Computed values

hybrid DFT (HSE06) predicts that a Zr substitutional on Mn (ZrMn) in hexagonal Mn3Ga (on 1 of 18 sublattice sites) (remark: not the ground state; doubtful) has a substitution energy of -0.61 eV.
hybrid DFT (HSE06) gives an As substitutional on N (As_{N}) (next to 3 Nb and 3 V) in hexagonal Nb3V2N5 [P-6m2, hexagonal] (on 1 of 20 sublattice sites) a substitution energy of 4.79 eV.
DFT (PBEsol) predicts that a Pb substitutional on Al (PbAl) in orthorhombic ZnCrAlS4 [Imma, orthorhombic] (on 1 of 4 sublattice sites) has a substitution energy of 3.06 eV.
MACE-MPA-0 (machine-learned potential) predicts that a Ba substitutional on Cs (BaCs) (site 1 of 2) in rhombohedral Cs3RhF6 [R-3, rhombohedral] (on 1 of 9 sublattice sites) (remark: doubtful: it relaxed to a cell whose proportions differ from the given one's by over 8%) has a substitution energy of -2.40 eV.
DFT (r2SCAN) gives a S substitutional on Se (SSe) in tetragonal Y5NiSe4 [I4/m, tetragonal] (on 1 of 12 sublattice sites) a substitution energy of -0.41 eV.
DFT (r2SCAN) gives Li substituting for Ge in pyrite-type GeN2 [Pa-3] (1 in 8) a substitution energy of 2.01 eV.
DFT (r2SCAN) gives a Ta substitutional on Zr (TaZr) (next to 1 B and 5 N) in tetragonal Zr5BN4 [I4/m, tetragonal] (on 1 of 15 sublattice sites) a substitution energy of 1.54 eV.
PET-OMat-S (machine-learned potential) gives Br substituting for S (site 1 of 3) in BaCaGeS4 [P21/m] (1 in 16) a substitution energy of 0.19 eV.
SCAN gives a Nb substitutional on Ti (NbTi) in cubic TiMoMn4 [F-43m, cubic] (on 1 of 4 sublattice sites) (remark: doubtful: it includes the strain energy of another functional's geometry) a substitution energy of 0.45 eV.
SevenNet-l3i5 (machine-learned potential) gives W substituting for Zr in MgZr2As2 [P4/mbm] (1 in 12) a substitution energy of 2.59 eV.
r2SCAN+rVV10 gives an Ag substitutional on Sc (AgSc) in cubic Sc4C3 [I-43d, cubic] (on 1 of 16 sublattice sites) (remark: doubtful: it includes the strain energy of another functional's geometry) a substitution energy of 4.19 eV.
DFT (PBEsol) gives Au substituting for Ag in Ba4Rh2Ag [I-42d] (1 in 4) a substitution energy of -0.95 eV.